Q: What does HSE06 ΔSCF on r²SCAN geometries give for the nearest metal to an H on metal at an O vacancy holding one H (charge -1; with two electrons trapped on metals) in amorphous InGaZnO4 (a-InGaZnO4) (remark: not checked against measurements; a learned potential made the glass; without the cell's charged background, about 0.2 eV higher per unit of positive charge; most sites may ionize in a larger cell; some sites include a lasting rearrangement of the glass; most sites are probably less stable than at charge +1)?
A: The core-level In 3d binding-energy shift (relative to its element's mean in the defect-free film, lowest of 13 sites where that is In) is -0.54 eV, the core-level In 3d binding-energy shift (relative to its element's mean in the defect-free film, highest of 13 sites where that is In) is 0.34 eV, the core-level In 3d binding-energy shift (relative to its element's mean in the defect-free film, mean over the 5 sites where it's bonded to 4 O and 1 H) is -0.15 eV and the core-level In 3d binding-energy shift (relative to its element's mean in the defect-free film, mean over the 6 sites where it's bonded to 5 O and 1 H) is -0.32 eV.